Calculated properties

According to PBEsol (partly with r2SCAN force constants) + T-matrix and Boltzmann transport, a Na dopant on an In site (Na$_\text{In}$) in cubic In$_2$O$_3$ (In(C2) site, q = -2, without phonon-carrier scattering, n$_{def}$ = 1e20 cm⁻³) (remark: the same calculation in r2SCAN missed its lab check on dopants that give free carriers; the defect's scattering is probably a little low; the change in the bonds probably reaches beyond the atoms calculated) has a decrease in the lattice contribution to the thermal conductivity at 300 K of 9.2 % and an additional thermal resistivity at 300 K of 7.9 m K/kW.